DFT results

According to DFT (PBE), a (010)-oriented ordered RuP0.5Sb0.5 surface (Pmn21) (19.4-Å-thick slab) has a surface energy of 1.35 J/m².
At the MACE-MPA-0 (machine-learned potential) level, a (100)-oriented GaAl2As3 surface (Imm2) (4.0-Å-thick slab) shows a surface energy of 0.60 J/m².